Computed values

PBE+D3(BJ) gives a sheet of Hf2P3I3 in Pm (2 layers) (remark: doubtful: the cells may differ in a second way, such as a distortion that only some of them made, so their differences needn't come from the stated change) a mean distance to the nearest neighbour of 2.630 Å and a mean spacing of the layers of 9.135 Å.
PBE predicts that the (0001) surface of β-Si3N4 in P63/m (4.4 Å film) has a mean distance to the nearest neighbour of 1.681 Å, a distance between the film's outermost nuclei of 3.625 Å and a shortest distance between two atoms of 1.623 Å.
PBE predicts that the Hg2ZnS2Se (11-20) surface in No. 156 (slab thickness = 8.3 Å) has a mean distance to the nearest neighbour of 2.447 Å, a distance between the film's outermost nuclei of 7.120 Å and a shortest distance between two atoms of 2.313 Å.
LDA gives a (0 0 1) slab of calcium molybdenum oxide (CaMoO4) in No. 88 (slab thickness = 8.3 Å) a mean distance to the nearest neighbour of 1.858 Å, a distance between the film's outermost nuclei of 7.314 Å and a shortest distance between two atoms of 1.742 Å.
PBE+D3(BJ) predicts that a freestanding sheet of Bi2Te2Se in No. 166 (1-layer) has a mean distance to the nearest neighbour of 3.047 Å, a height between the outermost atoms of 7.271 Å and a lattice constant a of 4.263 Å.
PBEsol predicts that a (001) thin film of MgCuAl2 (~7 Å thick, outermost Al replaced by Si) has a mean distance to the nearest neighbour of 2.457 Å, a height between the outermost atoms of 4.743 Å and a distance from a replaced site to the nearest atom of the rest of the film of 2.321 Å.
PBE predicts that the rutile-type ruthenium oxide (0 0 1) surface (slab thickness = 9.4 Å) has a mean distance to the nearest neighbour of 1.906 Å, a distance between the film's outermost nuclei of 7.657 Å and a shortest distance between two atoms of 1.839 Å.
PBEsol gives the ZrTiN2 (1 1 0) surface in No. 123 (slab thickness = 4.4 Å) a mean distance to the nearest neighbour of 2.113 Å, a distance between the film's outermost nuclei of 2.247 Å and a shortest distance between two atoms of 2.058 Å.
PBE+D3(BJ) predicts that a freestanding sheet of BiSbSeTe2 in No. 160 (layer count 2) has a mean distance to the nearest neighbour of 3.013 Å, a height between the outermost atoms of 17.06 Å and a mean spacing of the layers of 9.901 Å.
PBE gives the Li3Zn2SbO6 (0 1 0) surface in No. 12 (slab thickness = 13.7 Å) a mean distance to the nearest neighbour of 2.035 Å, a distance between the film's outermost nuclei of 11.97 Å and a shortest distance between two atoms of 1.930 Å.
PBEsol predicts that the CoNi3 (0001) surface in No. 194 (slab thickness = 8.0 Å) has a mean distance to the nearest neighbour of 2.410 Å, a distance between the film's outermost nuclei of 5.937 Å and a shortest distance between two atoms of 2.403 Å.
PBE predicts that the LaPt2GeSi (1 0 0) surface in No. 129 (slab thickness = 8.7 Å) has a mean distance to the nearest neighbour of 2.601 Å, a distance between the film's outermost nuclei of 6.804 Å and a shortest distance between two atoms of 2.414 Å.
r2SCAN predicts that the (11-20) surface of CdGeO3 in R-3c (7.9 Å film) has a mean distance to the nearest neighbour of 1.928 Å, a distance between the film's outermost nuclei of 7.195 Å and a shortest distance between two atoms of 1.795 Å.
PBEsol predicts that the AlGaN2 (11-20) surface in No. 156 (slab thickness = 7.9 Å) has a mean distance to the nearest neighbour of 1.861 Å, a distance between the film's outermost nuclei of 6.399 Å and a shortest distance between two atoms of 1.796 Å.
PBEsol predicts that the Sc2CO (11-20) surface in No. 187 (slab thickness = 7.5 Å) has a mean distance to the nearest neighbour of 2.103 Å, a distance between the film's outermost nuclei of 5.692 Å and a shortest distance between two atoms of 2.054 Å.
PBE predicts that the (001) surface of B20 NiSi in P213 (9.0 Å film) has a mean distance to the nearest neighbour of 2.333 Å, a distance between the film's outermost nuclei of 7.718 Å and a shortest distance between two atoms of 2.282 Å.
LDA gives the CuInPI (11-20) surface in No. 160 (slab thickness = 6.2 Å) a mean distance to the nearest neighbour of 2.352 Å, a distance between the film's outermost nuclei of 4.709 Å and a shortest distance between two atoms of 2.183 Å.
PBE predicts that the (010) surface of CoNiGeSi in Pmn21 (10.6 Å film) has a mean distance to the nearest neighbour of 2.322 Å, a distance between the film's outermost nuclei of 9.897 Å and a shortest distance between two atoms of 2.272 Å.
PBE gives the Mg2SnZn3S3Se3 (10-10) surface in No. 157 (slab thickness = 6.0 Å) a mean distance to the nearest neighbour of 2.407 Å, a distance between the film's outermost nuclei of 4.981 Å and a shortest distance between two atoms of 2.293 Å.
PBEsol gives a (1 0 0) slab of platinum dibismuthide (PtBi2) in No. 139 (slab thickness = 6.8 Å) a mean distance to the nearest neighbour of 2.775 Å, a distance between the film's outermost nuclei of 4.681 Å and a shortest distance between two atoms of 2.727 Å.
PBEsol predicts that the rock-salt scandium(III) nitride (0 0 1) surface in No. 225 (slab thickness = 4.5 Å) has a mean distance to the nearest neighbour of 2.114 Å, a distance between the film's outermost nuclei of 2.116 Å and a shortest distance between two atoms of 2.114 Å.
PBEsol gives the hcp yttrium (10-10) surface (slab thickness = 12.5 Å) a mean distance to the nearest neighbour of 3.424 Å, a distance between the film's outermost nuclei of 10.23 Å and a shortest distance between two atoms of 3.374 Å.
r2SCAN predicts that the TaSiAs (1 0 0) surface in No. 129 (slab thickness = 8.7 Å) has a mean distance to the nearest neighbour of 2.572 Å, a distance between the film's outermost nuclei of 7.026 Å and a shortest distance between two atoms of 2.460 Å.
PBEsol gives the half-Heusler ScAuSn (1 1 0) surface (slab thickness = 6.8 Å) a mean distance to the nearest neighbour of 2.757 Å, a distance between the film's outermost nuclei of 5.013 Å and a shortest distance between two atoms of 2.688 Å.
PBEsol gives the Sb4SeTe5 (0 1 0) surface in No. 12 (slab thickness = 4.2 Å) a mean distance to the nearest neighbour of 2.720 Å, a distance between the film's outermost nuclei of 3.870 Å and a shortest distance between two atoms of 2.615 Å.
PBEsol gives the CrCo2Si (1 1 0) surface in No. 225 (slab thickness = 3.9 Å) a mean distance to the nearest neighbour of 2.334 Å, a distance between the film's outermost nuclei of 2.124 Å and a shortest distance between two atoms of 2.326 Å.
r2SCAN predicts that the In3P2As (1 0 0) surface in No. 44 (slab thickness = 6.3 Å) has a mean distance to the nearest neighbour of 2.552 Å, a distance between the film's outermost nuclei of 4.804 Å and a shortest distance between two atoms of 2.518 Å.
PBEsol gives a (110) film of Cs2PtBr6 (about 8 Å thick, with F for the outermost Br) a mean distance to the nearest neighbour of 2.467 Å, a height between the outermost atoms of 5.553 Å and a distance from a replaced site to the nearest atom of the rest of the film of 2.005 Å.
PBEsol gives the Mo3Ni (1 1 1) surface in No. 221 (slab thickness = 4.4 Å) a mean distance to the nearest neighbour of 2.545 Å, a distance between the film's outermost nuclei of 2.143 Å and a shortest distance between two atoms of 2.535 Å.
PBEsol predicts that the WMo (0 0 1) surface in No. 11 (slab thickness = 5.1 Å) has a mean distance to the nearest neighbour of 2.482 Å, a distance between the film's outermost nuclei of 3.454 Å and a shortest distance between two atoms of 2.482 Å.
PBE predicts that the Ni3Al4 (0 0 1) surface in No. 12 (slab thickness = 13.7 Å) has a mean distance to the nearest neighbour of 2.401 Å, a distance between the film's outermost nuclei of 12.04 Å and a shortest distance between two atoms of 2.354 Å.
PBEsol gives a (110) thin film of Au3CuIn2 (~8 Å thick, outermost In replaced by Al) a mean distance to the nearest neighbour of 2.700 Å, a height between the outermost atoms of 5.003 Å and a distance from a replaced site to the nearest atom of the rest of the film of 2.646 Å.